In<sub>2</sub>GaAs<sub>3</sub> (space group P3m1, trigonal)
functional: r²SCAN+D4
volume: 26.3 Å³/atom

CaAl<sub>2</sub>HfO<sub>6</sub> (space group R32, rhombohedral), 5 GPa
functional: GGA-PBE
volume: 9.8 Å³/atom